Calculated properties

GeSiS3 [P2_1/c]
functional: r²SCAN+rVV10
hole mass (harmonic mean over directions): 3.590 m_e